MACE-MPA-0 (machine-learned potential) gives Ge2MoSi6W3 in No. 6 (+3% strain applied along the [010] axis) a ΔE vs. the undeformed cell of 18.67 meV per atom and an axial stress under uniaxial loading (tensile positive) of 13.98 GPa.
PET-MAD-S 1.6+D3(BJ) (machine-learned potential) gives the barium niobium oxide BaNb2O6 in No. 51 ((010) in-plane biaxial strain of -1.6%) a ΔE vs. the undeformed cell of 7.334 meV per atom and a half-trace of the in-plane stress tensor (compression negative) of -5.463 GPa.
PET-MAD-S 1.6 (machine-learned potential) gives CsRbH2 in P4/mmm (-1.2% biaxial strain in the (110) plane) a ΔE vs. the undeformed cell of 0.836 meV per atom and a half-trace of the in-plane stress tensor (compression negative) of -0.447 GPa.
PET-MAD-S 1.6 (machine-learned potential) predicts that the Ir-Cu compound IrCu5 in No. 155 ((10-10) in-plane biaxial strain of -2.25%) has a ΔE vs. the undeformed cell of 10.60 meV per atom and a half-trace of the in-plane stress tensor (compression negative) of -5.679 GPa.
PBEsol predicts that B2Bi5Ga2In in No. 160 ((0001) in-plane biaxial strain of +2.4%) (remark: doubtful) has a ΔE vs. the undeformed cell of 8.430 meV per atom.
MACE-MPA-0 (machine-learned potential) predicts that Zn3V2O8 in R-3m (-2% biaxial strain in the (0001) plane) has a ΔE vs. the undeformed cell of 5.241 meV per atom and a half-trace of the in-plane stress tensor (compression negative) of -3.621 GPa.
r2SCAN predicts that Ba2S2Te2Zr in No. 139 (+3% [001] uniaxial strain, lateral dimensions fixed) has a ΔE vs. the undeformed cell of 5.736 meV per atom and an axial stress under uniaxial loading (tensile positive) of 1.874 GPa.
PBEsol predicts that the calcium hydride CaH2 in No. 225 ((001) biaxial strain, ε_∥ = +1%, ε_⊥ = 0) has a ΔE vs. the undeformed cell of 0.722 meV per atom and a half-trace of the in-plane stress tensor (compression negative) of 1.129 GPa.